First-principles data

Al<sub>3</sub>BC (P6<sub>3</sub>/mmc) by r²SCAN -> formation energy -0.03 eV atom⁻¹
(N<sub>2</sub>)(S<sub>8</sub>)<sub>2</sub>(NS<sub>4</sub>Cl)(AsCl<sub>3</sub>) (P1) by r2SCAN+D4 -> formation energy -0.07 eV atom⁻¹
monoclinic CdHeO<sub>6</sub>V<sub>2</sub> (C2/m) by r2SCAN+rVV10 -> formation energy -2.08 eV atom⁻¹
K<sub>5</sub>Sc<sub>3</sub>Mo<sub>2</sub>S<sub>10</sub> (C2/m) by r²SCAN -> formation energy -1.62 eV atom⁻¹
cotunnite-type ZrO<sub>2</sub> by r2SCAN+rVV10 -> formation energy -3.74 eV atom⁻¹; vs experiment: ZrO2 (monoclinic, P21/c): formation enthalpy -258.5 kcal/mol, or -3.737 eV/atom (298 K)
FeScO<sub>2</sub>(OH)<sub>2</sub> (Cc) by r2SCAN+U -> formation energy -2.17 eV atom⁻¹
Cs<sub>3</sub>MgH<sub>5</sub> (I4/mcm) by GGA-PBE -> formation energy -0.22 eV atom⁻¹
Sr<sub>3</sub>LuNiO<sub>6</sub> (R-3c) by r²SCAN -> formation energy -2.80 eV atom⁻¹